First-principles data

| Compound | System | Theory | Remark | Result |
|---|---|---|---|---|
| interstitially incorporated Ru in amorphous Ti₃₇Al₂₇C₃₆ | geometry-optimized from the largest cavities, site average | PBEsol on r2SCAN geometries | the same calculation in r2SCAN missed its lab check; a learned potential made the glass; the glass settled further at some sites; single hops understate the barrier to diffusion | minimum single-hop barrier 1.07 eV; solution energy at the easiest hop's saddle against bulk Ru 0.17 eV |
| gas-phase dissociative ionization e⁻ + CuCp(PF3) → CuCp + PF3⁺ + 2 e⁻ | - | ωB97M-V//ωB97X-D3(BJ) | not checked against measurements | thermochemical threshold at 0 K 13.12 eV |